When Ba on C's site in Si2CN4 in Aea2 is calculated with DD-RSH-CAM (remark: this charge state isn't settled), the d_min(Ba–N), q = +1 is 2.67 Å, the Ba off-site displacement, q = +1 is 2.01 Å, the d_min(Ba–N), q = -1 is 2.45 Å, the Ba off-site displacement, q = -1 is 1.90 Å, the d_min(Ba–N), q = -2 is 2.26 Å and the Ba off-site displacement, q = -2 is 1.72 Å.